With r²SCAN, we obtain for Dy₃SbO₃ (space group C2/m) a field gradient Vzz (Sb) of 3.83 ×10²¹ V/m², a field gradient's asymmetry (Sb) of 0.33, a quadrupole coupling size (Sb) of 50.3 MHz and a highest NQR line (Sb) of 14.8 MHz.
Calculations on ordered Ni₃Ge₀.₈Si₀.₂ (space group P4/mmm) with r²SCAN yield a field gradient Vzz (Si) of -0.37 ×10²¹ V/m² and a field gradient's asymmetry (Si) of 0.00.
With r²SCAN+rVV10, we obtain for K₂CdTe₂ (space group Ibam) a field gradient Vzz (Te) of -23.5 ×10²¹ V/m² and a field gradient's asymmetry (Te) of 0.17.
Calculations on Ti₂RhIr (space group Cmmm) with r²SCAN yield a field gradient Vzz (Ti) of -1.39 ×10²¹ V/m², a field gradient's asymmetry (Ti) of 0.78, a quadrupole coupling size (Ti) of 8.33 MHz, a highest NQR line (Ti) of 1.67 MHz, a field gradient Vzz (Rh) of 3.05 ×10²¹ V/m² and a field gradient's asymmetry (Rh) of 0.42.
Calculations on CsRb2CeF6 (space group P21/c) with r²SCAN+U yield a field gradient Vzz (Cs) of -10.5 ×10²¹ V/m², a field gradient's asymmetry (Cs) of 0.17, a quadrupole coupling size (Cs) of 0.872 MHz, a highest NQR line (Cs) of 0.186 MHz, a field gradient Vzz (Rb) of -3.95 ×10²¹ V/m² and a field gradient's asymmetry (Rb) of 0.82.
With r²SCAN, we obtain for ordered CuSe₀.₅S₀.₅ (space group I4̄2d) a field gradient Vzz (Cu) of 1.66 ×10²¹ V/m², a field gradient's asymmetry (Cu) of 0.99, a quadrupole coupling size (Cu) of 8.80 MHz, a highest NQR line (Cu) of 5.07 MHz, a field gradient Vzz (Se) of 1.17 ×10²¹ V/m² and a field gradient's asymmetry (Se) of 0.00.
With r²SCAN, we obtain for NaCu₂NbS₄ (space group Ama2) a field gradient Vzz (Na) of 0.179 ×10²¹ V/m², a field gradient's asymmetry (Na) of 0.72, a quadrupole coupling size (Na) of 0.450 MHz, a highest NQR line (Na) of 0.244 MHz, a field gradient Vzz (Nb) of -4.03 ×10²¹ V/m² and a field gradient's asymmetry (Nb) of 0.18.
Calculations on La₃Ga₂ (space group C2/c) with r²SCAN yield a field gradient Vzz (Ga) of -3.06 ×10²¹ V/m², a field gradient's asymmetry (Ga) of 0.66, a quadrupole coupling size (Ga) of 12.6 MHz and a highest NQR line (Ga) of 6.76 MHz.
With r²SCAN+rVV10, we obtain for Tl₃Er₂SbS₆ (space group C2/m) a field gradient Vzz (Sb) of -2.64 ×10²¹ V/m², a field gradient's asymmetry (Sb) of 0.00, a quadrupole coupling size (Sb) of 34.7 MHz and a highest NQR line (Sb) of 10.4 MHz.
With r²SCAN+rVV10, we obtain for La₂YInO (space group P4/mmm) a field gradient Vzz (La) of -6.18 ×10²¹ V/m², a field gradient's asymmetry (La) of 0.25, a quadrupole coupling size (La) of 30.8 MHz, a highest NQR line (La) of 6.55 MHz, a field gradient Vzz (Y) of -8.74 ×10²¹ V/m² and a field gradient's asymmetry (Y) of 0.00.
With r²SCAN+rVV10, we obtain for La6IrSe3S2 (space group C2/m) a field gradient Vzz (S) of 0.29 ×10²¹ V/m², a field gradient's asymmetry (S) of 0.23, a quadrupole coupling size (S) of 0.489 MHz and a highest NQR line (S) of 0.247 MHz.
With r²SCAN, we obtain for Na₃PtSc₃O₈ (space group R3̄m) a field gradient Vzz (Na) of -0.84 ×10²¹ V/m², a field gradient's asymmetry (Na) of 0.36, a quadrupole coupling size (Na) of 2.12 MHz, a highest NQR line (Na) of 1.08 MHz, a field gradient Vzz (Sc) of 3.41 ×10²¹ V/m² and a field gradient's asymmetry (Sc) of 0.15.
Calculations on Cs₂KAg₃As₂ (space group R3̄m) with r²SCAN+rVV10 yield a field gradient Vzz (Cs) of 4.77 ×10²¹ V/m², a field gradient's asymmetry (Cs) of 0.00, a quadrupole coupling size (Cs) of 0.396 MHz, a highest NQR line (Cs) of 0.085 MHz, a field gradient Vzz (K) of -0.93 ×10²¹ V/m² and a field gradient's asymmetry (K) of 0.00.
Calculations on MgNi₂O₄ (space group I4₁/a) with r²SCAN+U yield a field gradient Vzz (Mg) of -0.033 ×10²¹ V/m², a field gradient's asymmetry (Mg) of 0.00, a quadrupole coupling size (Mg) of 0.158 MHz, a highest NQR line (Mg) of 0.047 MHz, a field gradient Vzz (Ni) of -4.63 ×10²¹ V/m² and a field gradient's asymmetry (Ni) of 0.20.
With r²SCAN, we obtain for YHfCo₂ (space group P4/mmm) a field gradient Vzz (Y) of -4.86 ×10²¹ V/m², a field gradient's asymmetry (Y) of 0.00, a field gradient Vzz (Hf) of 8.32 ×10²¹ V/m², a field gradient's asymmetry (Hf) of 0.00, a quadrupole coupling size (Hf) of 678 MHz and a highest NQR line (Hf) of 145 MHz.
Calculations on Mg₅Rh₆Sb (space group Immm) with r²SCAN yield a field gradient Vzz (Sb) of -2.16 ×10²¹ V/m², a field gradient's asymmetry (Sb) of 0.27, a quadrupole coupling size (Sb) of 28.4 MHz and a highest NQR line (Sb) of 8.39 MHz.